First-principles data

Task: estimate the hybrid DFT (HSE06) result for Al4Mg4CaSrN8 (P1, triclinic).
Answer: median energy of optical transitions 8.644 eV and mixing energy relative to CaMg2Al2N4 and SrMg2Al2N4 in the Cm structure 2.758 meV atom⁻¹